Computed values

| compound | space group | system | method | remark | ionization potential [eV] | observed |
|---|---|---|---|---|---|---|
| (010)-oriented hafnium titanate surface | P2₁/m | 7.3 Å thick layer | LAK | - | 7.79 | - |
| (100)-oriented Al₄GaP₅ surface | I4̄ | 13.1 Å thick layer | PBEsol+D3(BJ) | - | 5.58 | - |
| (110)-oriented antifluorite sodium selenide surface | Fm3̄m | 19.3 Å thick layer | DFT (PBE) | - | 4.62 | - |
| (010)-oriented AlBN₂ surface | Cm | 4.1 Å thick layer | DFT (PBEsol) | - | 4.88 | - |
| (112̄0)-oriented calcium cyanamide surface | R3̄m | 7.4 Å thick layer | LAK | - | 4.75 | - |
| rhombohedral Bi2Te3 | R-3m | sheet, 1 layer | DFT-LDA | - | 5.41 | Bi2Te3 (R-3m): ionisation energy 5.3 eV (photoemission threshold) |
| (100)-oriented AsIn₃PSb surface | Imm2 | 10.9 Å thick layer | revPBE+D3(BJ) | - | 4.45 | - |
| Si2CGe | Cm | (010) surface, 8.5 Å film | DFT (PBEsol) | - | 4.94 | - |
| (110)-oriented cubic mercury telluride surface | F4̄3m | 7.1 Å thick layer | HSEsol | - | 5.47 | HgTe (F-43m): ionisation energy 5.5 eV (photoelectric threshold) |
| Ge₂SbScSe₅ | P3m1 | free-standing 2D crystal, 1-layer | vdW-DF-cx | doubtful | 4.94 | - |
| thallium(I) oxide | R3̄m | free-standing 2D crystal, number of layers: 2 | hybrid DFT (HSE06) | - | 5.09 | - |
| (112̄0)-oriented C₂GeSi₂Sn surface | P3m1 | 5.3 Å thick layer | DFT (PBE) | - | 4.51 | - |
| 1T-hafnium disulfide | - | free-standing 2D crystal, 1-layer | PBE+D3(BJ) | - | 6.33 | - |
| Br₂CdCl₂Zn | Cm | free-standing 2D crystal, 1-layer | SCAN | - | 7.57 | - |
| stishovite (silica) | - | (100) surface, 10.5 Å thick layer | LAK | - | 9.15 | SiO2 (amorphous): ionisation energy 9.4 eV |
| (100)-oriented Al₂AsGaP₂ surface | Imm2 | 11.7 Å thick layer | DFT (PBE) | - | 5.46 | - |
| YScInN3 | Imm2 | (010) surface, 7.0 Å film | DFT (PBEsol) | - | 3.93 | - |
| CsLiTeO4 | I-4 | (100) surface, 9.1 Å film | DFT (PBE) | - | 6.76 | - |
| (001)-oriented hafnium diselenide surface | P2₁/c | 12.9 Å thick layer | DFT (PBE) | - | 5.33 | - |
| (0001)-oriented alpha-gallium oxide surface | - | 6.7 Å thick layer | r2SCAN+D3(BJ) | - | 7.31 | - |
| aluminum phosphide | - | (110)-cut slab, thickness ≈ 12 Å, Sb substituted for the outermost P | DFT (PBE) | - | 4.44 | - |
| (112̄0)-oriented Al₂As₃In₃P₂ surface | R3m | 6.2 Å thick layer | DFT (PBEsol) | - | 5.26 | - |
| Bi₂GeTe₄ | R3̄m | free-standing 2D crystal, number of layers: 2 | hybrid DFT (HSE06) | - | 5.16 | - |
| GaInSe₂ | P3̄m1 | free-standing 2D crystal, number of layers: 2 | PBE+D3(BJ) | - | 5.50 | - |
| Bi₃SbTe₆ | Cm | free-standing 2D crystal, 1-layer | PBE+D3(BJ) | - | 5.19 | - |
| (110)-oriented BeO₂Zn surface | I4̄2d | 6.1 Å thick layer | DFT (PBE) | - | 6.24 | - |
| (112̄0)-oriented AlAsInSb surface | R3m | 8.6 Å thick layer | DFT (PBE) | - | 4.90 | - |
| (110)-oriented Ge₂N₂O surface | Imm2 | 11.8 Å thick layer | HSE06@PBE | - | 7.72 | - |
| (110)-oriented cubic gallium arsenide surface | - | 16.0 Å thick layer | DFT (PBEsol) | - | 4.93 | ionisation energy 5.48 eV (single crystal, (110) face, 1x1 surface) |
| (010)-oriented MgSb₂Si surface | Pna2₁ | 4.5 Å thick layer | DFT (PBE) | - | 5.05 | - |
| (010)-oriented GeSi surface | Ama2 | H-terminated 22.2 Å slab | DFT (PBEsol) | - | 4.50 | - |
| (100)-oriented lithium thiophosphate surface | I4̄2m | 13.9 Å thick layer | DFT (r2SCAN) | - | 5.96 | - |